compound  symmetry  theory  me* [m0]
Y₂Ag₂TeSSe₂  No. 8  PBEsol+SOC  0.36
aluminum orthoarsenate  No. 216  HSE06  0.51
SbTaO₄  No. 88  HSE06  0.83
PoGa₂Te₄  No. 87  PBEsol  0.16
K₂NbSbO₆  No. 225  vdW-DF3-opt1  0.35
Rb₂Na₃LiH₆  No. 5  r2SCAN  0.68
SrAsPN4  Cc  r2SCAN  0.64
Ba₂WO₅  No. 15  SOGGA  0.76